* SrCuRuO5 (C2/c): r²SCAN+U magnetization M 0.12 Bohr magnetons per atom
* LiPr(SO4)2 (P21/c): HSE06 hybrid DFT (remark: 4f levels left out) theoretical band gap 7.19 eV
* Ag₃Ca₂Sr (P4/mmm, #123): r2SCAN meta-GGA partial DOS of Sr 4d states at EF per eV and Sr atom 1.10, partial DOS of Ca 3d states at EF per eV and Ca atom 0.84, partial DOS of Ag 4d states at EF per eV and Ag atom 0.031
* PaS₃ (P2₁/m, #11): r²SCAN+SOC valence-band spin splitting 0.00 meV, spin-splitting coefficient αVB 0.00 eV Å, conduction-electron spin splitting 0.00 meV, linear spin-splitting coefficient of the conduction band 0.00 eV Å
* BiAu₄Ag (P6/mmm, #191): r2SCAN meta-GGA Vzz(Ag) 3.25 ×10²¹ V/m², electric field gradient asymmetry η at the silver nucleus 0.00, Vzz(Bi) -18.2 ×10²¹ V/m², electric field gradient asymmetry η at the bismuth nucleus 0.00, magnitude of e²qQ/h at the Bi site 186 MHz, highest nuclear quadrupole resonance frequency of bismuth 31.0 MHz
* PdLa₄S₇ (C2/m, #12): r2SCAN meta-GGA average QTAIM atomic volume of La 21.1 Å3, average QTAIM atomic volume of Pd 21.0 Å3, average QTAIM atomic volume of S 27.6 Å3
* Ir₃Rh₃Cr₂ (Pmmm, #47): r2SCAN meta-GGA theoretical Eg (with SOC) 0.00 eV
* ScPtSn (P-62c): r2SCAN meta-GGA absorptive part of the interband relative permittivity at 0.5 eV 26, absorptive part of the interband relative permittivity at 0.75 eV 13, absorptive part of the interband relative permittivity at 1 eV 22, absorptive part of the interband relative permittivity at 1.25 eV 29, absorptive part of the interband relative permittivity at 1.5 eV 23, absorptive part of the interband relative permittivity at 2 eV 22